With rigid-ion Morse (force field), we obtain for SnTiSi2O8 [I-4m2] a single-crystal elastic constant C44 of 88.60 GPa, a Poisson's ratio from the Hill-averaged bulk and shear moduli of 0.327, a longitudinal wave speed c_L in a polycrystal of 8.447 km s⁻¹, a polycrystalline shear wave velocity of 4.287 km s⁻¹ and a Debye temperature (elastic) of 654.2 K.